{"formula": "m-HfO2", "case": "S_O center, O site in a shell of 3 Hf, mean radius 2.08 Å, charge states +3 and +2 with net moments of 1 μB and 0 μB respectively", "xc": "r2SCAN", "remark": "it has rearranged away from the named sites; one charge is never the lowest (negative U); the host also self-traps holes; such energies were too low in their lab check", "E_abs for hole photoemission to the valence band from q = +3 (vertical) [eV]": 1.46}